Task: estimate the HSE06 on r2SCAN geometries result for an O atom (bonded to 3 Ga; 3.82 Å from the defect) at interstitial H (charge -1; as H on metal; nearest metals Zn at 1.7 Å, In at 1.8 Å, In at 2.8 Å, Ga at 3.3 Å and Zn at 3.5 Å) in amorphous InGaZnO4 (cooled at 3 K/ps) (remark: such values missed their lab check; a learned potential made the glass; usually not the lowest form at this charge).
Answer: ¹⁷O quadrupolar coupling constant C_Q 4.41 MHz